DFT results

When an O atom (bonded to 3 In and 1 Ga; 3.82 Å from the defect) at interstitial H (charge +1; as a hydroxyl; nearest metals Zn at 2.2 Å, Ga at 2.3 Å, In at 2.4 Å, In at 2.6 Å and Zn at 2.7 Å) in glassy InGaZnO4 is calculated with HSE06 on r²SCAN geometries (remark: such values missed their lab check; a learned potential made the glass; the sign means little, as η is near 1), the C_Q (e²qQ/h) of ¹⁷O is 1.18 MHz.